First-principles data

Calculations on an atomically thin sheet of WSeTe (space group P6$_3$mc, no. 186) (1L) with HSE06 (remark: doubtful) yield an electron affinity of 3.71 eV.
Calculations on a sheet of Ge2CO2 (space group I-4m2) (1 layer) with PBE+D3(BJ) yield an ionization energy of 7.59 eV.